{"compound": "rhombohedral GeSi7", "space_group": "R3m", "system": "neutral Si vacancy defect (site 3 of 7), 32-atom host supercell, Ge-rich regime", "method": "LAK", "remark": "doubtful: it includes the strain energy of another functional's geometry", "ΔE_f [eV]": 3.00}
{"compound": "trigonal ScGe2SbTe5", "space_group": "P3m1", "system": "neutral Sb vacancy defect, 36-atom supercell, elemental reference states", "method": "DFT-LDA", "ΔE_f [eV]": 1.26}